DFT results

missing Si atom near the interface of SiO2 on the polar faces of 4H-SiC, 3.2 Å into the 4H-SiC from interface 1, the Si face, (0001), of 4H-SiC against SiO2, at a site bonded to 4 C, Fermi level at the VBM of 4H-SiC, against Si by HISS (remark: one site in one model; the defect moves or rebonds away from this site; not checked against measurements) → formation energy of the defect with charge q = +2 4.50 eV, formation energy of the defect with charge q = +1 5.81 eV, formation energy of the defect with charge q = 0 8.54 eV